First-principles data

HSE06 predicts that the (010) surface of Bi3SeS3 (P21/m) (3.8 Å film) (remark: doubtful: it includes the strain energy of another functional's geometry) has a surface energy of 0.14 J/m2.

SevenNet-0 (machine-learned potential) predicts that the (11-20) surface of BiInTe2 (R3m) (13.1 Å film) has a surface energy of 0.19 J/m2.